DyNaS2 (R-3m, rhombohedral), (10-14)-oriented surface / r2SCAN+rVV10 (remark: 4f levels left out) / valence band maximum below the vacuum level: 5.42 eV
Br2GeSr3 (Immm, orthorhombic), (001)-oriented surface / r2SCAN / valence band maximum below the vacuum level: 2.09 eV
NiO3Te (Pnma, orthorhombic), (001)-oriented surface / r2SCAN / valence band maximum below the vacuum level: 5.67 eV
AgGaHg2S4 (Pmn21, orthorhombic), (120)-oriented surface / r2SCAN+rVV10 / valence band maximum below the vacuum level: 6.00 eV
Ba4InSbO8 (Cmmm), (010) surface / r2SCAN / valence band maximum below the vacuum level: 3.64 eV
HfN4Zr2 (Pnma, orthorhombic), (201)-oriented surface / r2SCAN / valence band maximum below the vacuum level: 4.98 eV
K6CoS4 (P63mc), (10-10) surface / r2SCAN / valence band maximum below the vacuum level: 2.04 eV
Ca6Sn2NF (Fm-3m), (111) surface / r2SCAN / valence band maximum below the vacuum level: 3.38 eV